Task: estimate the PBEsol result for orthorhombic Ti2N2O in Cmc21.
Answer: mean electron effective mass 0.91 electron masses

Q: What does r²SCAN+rVV10 give for rhombohedral SrSc2B2O7 in R32 (using the BaSc2B2O7 cell parameters)?
A: The mean electron effective mass is 0.62 electron masses.

Q: What does vdW-DF-C09 give for monoclinic ordered Mg0.25Cd0.5Zn0.25S in Cm (using the MgCd2ZnSe4 cell parameters)?
A: The mean electron effective mass is 0.14 electron masses.

Q: What does RPBE give for tetragonal SrPbTi2O6 in P4/mmm (remark: doubtful)?
A: The mean electron effective mass is 0.65 electron masses.